## GaS (R-3m, No. 166), titanium dopant on a gallium site (Ti$_{\mathrm{Ga}}$), 25% Ti doping
HSE06+D3(BJ) results
remark: doubtful
total spin magnetic moment of the cell: 0.125 μB
max. atomic spin moment m$_s$: 0.063 μB